| formula | symmetry | theory | result |
|---|---|---|---|
| TiThLaTlO$_6$ | No. 129 | DFT (r2SCAN) | density 7.77 g/cc; decomposition energy ΔE$_d$ (compound minus competing phases) 61 meV/atom; cohesion energy 6.67 eV atom⁻¹ |
| PbAs$_2$O$_6$ | No. 15 | hybrid DFT (HSE06) | minimum vertical separation between the two lowest conduction bands near the CBM (HSE06, up to 5 eV) 0.24 eV |